DFT-PBEsol predicts that tetragonal ordered Cu2Sb0.5As0.5 (P4mm, #99) (+2% strain along [100], no Poisson relaxation) has a mean distance to the nearest neighbour of 2.516 Å, a shortest distance from As to its first shell of neighbours of 2.537 Å and a longest distance from As to its first shell of neighbours of 2.764 Å.
DFT-r2SCAN predicts that a sheet of ZrSnSe4 (-0.75% biaxial strain in its plane) has a mean distance to the nearest neighbour of 2.688 Å, a height between the outermost atoms of 3.173 Å, a shortest distance from Zr to its first shell of neighbours of 2.687 Å and a longest distance from Zr to its first shell of neighbours of 2.744 Å.
DFT-PBE predicts that TlGaPAs (R3m) (on the lattice of InGaPAs) has a mean distance to the nearest neighbour of 2.491 Å and a mean distance from the Tl site to its 4 nearest neighbours of 2.618 Å.
PBE+D3(BJ) predicts that monoclinic NbW3S7Se (Pm, #6) (+2% strain along [100], no Poisson relaxation) has a mean distance to the nearest neighbour of 2.428 Å, a shortest distance from Se to its first shell of neighbours of 2.536 Å and a longest distance from Se to its first shell of neighbours of 2.553 Å.